Calculated properties

Cs2TaCl4I2 (space group I4/mmm, #139) by optB88-vdW (remark: doubtful: a missing or small moment may come from starting with too little spin, or none) → density of states within about 0.4 eV of the Fermi energy 0.780 states/eV per atom
V5S4 (space group I4/m) by DFT (LDA) → density of states within about 0.4 eV of the Fermi energy 0.653 states/eV per atom
Hf2TiInC (space group P2/m, #10) by HSEsol → density of states within about 0.4 eV of the Fermi energy 0.490 states/eV per atom
MnNi14Sn (space group P4/mmm, #123), Vac_{Ni}^{×} center (site 2 of 5), 32 atoms/cell by DFT-PBEsol → density of states within about 0.4 eV of the Fermi energy 1.329 states/eV per atom, electron spin polarization in an energy window around EF -38.35 %, cell spin magnetic moment 19.16 Bohr magnetons, maximum spin magnetic moment on a single atom 3.225 Bohr magnetons
Fe6PtNi5 (space group Cmmm, #65), Vac_{Fe}^{×} center (next to 4 Fe, 7 Ni and 1 Pt), 36 atoms/cell by hybrid DFT (HSE06) (remark: doubtful: the cells may be in different spin or electronic states, so their differences needn't come from the stated change) → density of states within about 0.4 eV of the Fermi energy 0.342 states/eV per atom, electron spin polarization in an energy window around EF -39.78 %, cell spin magnetic moment 65.18 Bohr magnetons, maximum spin magnetic moment on a single atom 3.437 Bohr magnetons
Hf2Ti2Al3 (space group Cmmm, #65) by HSE12s → density of states within about 0.4 eV of the Fermi energy 0.436 states/eV per atom
PtAuAl4 (space group P4/mmm, #123), Vac_{Al}^{×} center, 24 atoms/cell by SCAN → density of states within about 0.4 eV of the Fermi energy 0.332 states/eV per atom
Hf3Ta2C5 (space group C2/m, #12), Hf_{Ta}^{×} center, 30 atoms/cell by DFT-PBEsol → density of states within about 0.4 eV of the Fermi energy 0.242 states/eV per atom
Y4SbBi3 (space group P2/c), As substituting for Bi (site 3 of 3), 1 in 12 by r²SCAN+SOC (remark: doubtful) → density of states within about 0.4 eV of the Fermi energy 0.138 states/eV per atom
Sc3ZrO (space group Pm-3m, #221), Vac_{O}^{×} center, 35 atoms/cell by hybrid DFT (HSE06) → density of states within about 0.4 eV of the Fermi energy 1.015 states/eV per atom
UCu2Si2 (space group I4/mmm, #139), Sr_{U} center, 1-in-5 replacement by BEEF-vdW → density of states within about 0.4 eV of the Fermi energy 0.881 states/eV per atom, electron spin polarization in an energy window around EF 67.77 %, cell spin magnetic moment 9.393 Bohr magnetons, maximum spin magnetic moment on a single atom 2.205 Bohr magnetons
Mg8Ag2In (space group Imm2, #44) by DFT-PBEsol → density of states within about 0.4 eV of the Fermi energy 0.331 states/eV per atom
Ti2NbAl3 (space group P-3m1, #164), W_{Nb} center, 1-in-6 replacement by mBEEF → density of states within about 0.4 eV of the Fermi energy 0.591 states/eV per atom
Ni3CN (space group Cmcm, #63) by BEEF-vdW → density of states within about 0.4 eV of the Fermi energy 0.620 states/eV per atom
Pt2BiTe3 (space group P-3m1, #164), In_{Bi} center, 1-in-6 replacement by DFT-PBEsol → density of states within about 0.4 eV of the Fermi energy 0.414 states/eV per atom
Mo2Zn9Al3 (space group P-3m1, #164), Al_{Mo}^{×} center, 42 atoms/cell by hybrid DFT (HSE06) → density of states within about 0.4 eV of the Fermi energy 0.188 states/eV per atom